PBEsol run on Cd3SSe2 in No. 8, neutral vacant Cd site (site 5 of 6), 24-atom cell, chemical potentials of the pure elements finished: formation energy E_f = 3.3 eV
SevenNet-l3i5 (machine-learned potential) run on A15 AlMo3, neutral vacant Al site, 32-atom supercell, Mo-rich conditions finished: formation energy E_f = 2.4 eV
MACE-MPA-0 (machine-learned potential) run on cubic TiSrO3, neutral vacant Ti site, 40-atom cell, chemical potentials of the pure elements finished: formation energy E_f = 14.6 eV
optB88-vdW run on GaAl3P3As in R3m, neutral P vacancy (next to 4 Al), 32-atom cell, from the pure elements (remark: doubtful: it includes the strain energy of another functional's geometry) finished: formation energy E_f = 3.7 eV
PBEsol run on GeSb2STe3, neutral vacant Sb site (site 1 of 2) in a sheet, 28-atom cell, chemical potentials of the pure elements finished: formation energy E_f = 1.0 eV
PBE run on ordered Ga0.4Al0.6P0.8As0.2 in No. 8, neutral vacant Ga site (site 1 of 2), 30-atom cell, chemical potentials of the pure elements (remark: doubtful: it includes the strain energy of another functional's geometry) finished: formation energy E_f = 4.4 eV
RPBE run on TaNbC2 in P3m1, neutral Ta-on-Nb antisite, 36-atom cell, from the pure elements (remark: doubtful: it includes the strain energy of another functional's geometry) finished: formation energy E_f = -0.1 eV
PBE run on ordered Ta0.75Nb0.25C in No. 187, neutral vacant Nb site, 32-atom cell, chemical potentials of the pure elements finished: formation energy E_f = 4.2 eV
MACE-MPA-0+D3(BJ) (machine-learned potential) run on ZrGeO4 in No. 88, neutral vacant Ge site, 24-atom cell, chemical potentials of the pure elements finished: formation energy E_f = 10.8 eV
PBE run on TiSiC2 in No. 160, neutral vacant Ti site, 28-atom cell, chemical potentials of the pure elements finished: formation energy E_f = 7.4 eV
PET-OMAD-S (machine-learned potential) run on ordered Zr0.2Ti0.8N in No. 12, neutral vacant Ti site (site 1 of 2), 30-atom cell, chemical potentials of the pure elements finished: formation energy E_f = 3.4 eV
PET-OMat-S (machine-learned potential) run on Zn4Mg2S3Te3 in No. 156, neutral S antisite on the Te site (site 2 of 3), 36-atom cell, chemical potentials of the pure elements finished: formation energy E_f = -0.8 eV
PBE run on Ru2LaSi2 in No. 139, neutral Si antisite on the Ru site, 25-atom cell, chemical potentials of the pure elements (remark: doubtful: it includes the strain energy of another functional's geometry) finished: formation energy E_f = 1.8 eV
PBE+D3(BJ) run on BiSb3STe5 in No. 8, neutral vacant Te site (site 3 of 5), 30-atom cell, chemical potentials of the pure elements finished: formation energy E_f = 1.4 eV
PET-OMat-S (machine-learned potential) run on Cr3Si-type RhNb3, neutral vacant Nb site, 32-atom supercell, Rh-rich conditions finished: formation energy E_f = 2.5 eV
revTPSS run on TlPd5As in No. 123, neutral vacant Tl site, 28-atom cell, chemical potentials of the pure elements (remark: doubtful: it includes the strain energy of another functional's geometry) finished: formation energy E_f = 3.2 eV
PBEsol run on Zn2MgO3 in No. 4, neutral vacant Mg site, 24-atom cell, chemical potentials of the pure elements (remark: doubtful: it includes the strain energy of another functional's geometry) finished: formation energy E_f = 8.4 eV
PBE+D3(BJ) run on willemite-II Si3N4, neutral vacant N site, 28-atom supercell, N-rich conditions (remark: doubtful: it includes the strain energy of another functional's geometry) finished: formation energy E_f = 5.5 eV
PBE run on WTi2VO8 in Cmm2, neutral O vacancy (site 1 of 4), 24-atom cell, from the pure elements finished: formation energy E_f = 4.8 eV
PBEsol run on SnSi5Ge6 in No. 6, neutral Ge antisite on the Si site (site 4 of 5), 24-atom cell, chemical potentials of the pure elements (remark: doubtful: it includes the strain energy of another functional's geometry) finished: formation energy E_f = 0.0 eV
PBEsol run on Mo2WSi6 in No. 21, neutral W antisite on the Mo site, 36-atom cell, chemical potentials of the pure elements finished: formation energy E_f = 0.6 eV
r2SCAN run on Ni3PtSi4 in No. 6, neutral vacant Ni site (site 3 of 3), 32-atom cell, chemical potentials of the pure elements (remark: doubtful: it includes the strain energy of another functional's geometry) finished: formation energy E_f = 1.9 eV
PBEsol run on ordered Ge0.25Si0.75 in No. 38, neutral vacant Si site (next to 1 Ge and 3 Si), Si-rich chemical potentials, 32 atoms per supercell, biaxial ε_∥ = +0.75% in (11-20) finished: formation energy E_f = 2.5 eV
PET-OMat-S+D3(BJ) (machine-learned potential) run on Al2Ga2PSb3 in Amm2, neutral Ga-on-Al antisite (next to 2 P and 2 Sb), 32-atom cell, from the pure elements finished: formation energy E_f = 0.2 eV